DFT results

1. polar o-phase of ZrO2 (Pca2₁), (111) film, -1% biaxial strain, homogeneous switching via Pbcm with O crossing the cation planes: r²SCAN+rVV10 average anion displacement during polarization switching, measured against the cations 0.674 Å, path-averaged dynamical charge of the anion -2.02 e
2. wurtzite-type AlN with lutetium substituted on 16.7% of the cation sites, Al40Lu8N48 SQS (one configuration), (0001) film strained biaxially by +2%, homogeneous +P to -P or reverse switching through the layered hexagonal structure: r²SCAN+rVV10 average anion displacement during polarization switching, measured against the cations 1.046 Å, path-averaged dynamical charge of the anion -3.04 e